DFT results

Formula  Functional  Remark  Result
pseudomorphic W on bare TaC(100)  r2SCAN+rVV10  this method missed its lab check on wetting  energy cost per film atom of growing monolayer 1 from strain-free bulk metal (negative when wetting is favoured) 2.02 eV; layer-resolved formation energy per atom, ML 2, relative to unstrained bulk metal -0.42 eV; layer-resolved formation energy per atom, ML 3, relative to unstrained bulk metal 0.33 eV; Δγ = (EML/sub − E_sub − N E_bulk)/A 3.27 J/m²; −E_ads per atom for the first monolayer, relative to free atoms (positive = bound) 6.33 eV
Mo on Pd(111) in pseudomorphic registry  PBEsol  the same calculation in r2SCAN+rVV10 missed its lab check on wetting  energy cost per film atom of growing monolayer 1 from strain-free bulk metal (negative when wetting is favoured) 0.50 eV; layer-resolved formation energy per atom, ML 2, relative to unstrained bulk metal 0.24 eV; layer-resolved formation energy per atom, ML 3, relative to unstrained bulk metal 0.34 eV; Δγ = (EML/sub − E_sub − N E_bulk)/A 1.22 J/m²; −E_ads per atom for the first monolayer, relative to free atoms (positive = bound) 6.62 eV; overlayer-to-subsurface energy difference per atom, E_sub − E_surf, for the first ML capped by one substrate layer -0.86 eV
Co on Au(111) in pseudomorphic registry  PBEsol  the same calculation in r2SCAN+rVV10 missed its lab check on wetting  energy cost per film atom of growing monolayer 1 from strain-free bulk metal (negative when wetting is favoured) 1.45 eV; layer-resolved formation energy per atom, ML 2, relative to unstrained bulk metal 0.13 eV; layer-resolved formation energy per atom, ML 3, relative to unstrained bulk metal 0.53 eV; Δγ = (EML/sub − E_sub − N E_bulk)/A 3.22 J/m²; −E_ads per atom for the first monolayer, relative to free atoms (positive = bound) 4.37 eV; overlayer-to-subsurface energy difference per atom, E_sub − E_surf, for the first ML capped by one substrate layer -0.70 eV
Pt on V(110) in pseudomorphic registry  RPBE  the same calculation in r2SCAN+rVV10 missed its lab check on wetting  energy cost per film atom of growing monolayer 1 from strain-free bulk metal (negative when wetting is favoured) -1.11 eV; layer-resolved formation energy per atom, ML 2, relative to unstrained bulk metal 0.24 eV; layer-resolved formation energy per atom, ML 3, relative to unstrained bulk metal 0.30 eV; Δγ = (EML/sub − E_sub − N E_bulk)/A -2.77 J/m²; −E_ads per atom for the first monolayer, relative to free atoms (positive = bound) 5.94 eV; overlayer-to-subsurface energy difference per atom, E_sub − E_surf, for the first ML capped by one substrate layer 0.76 eV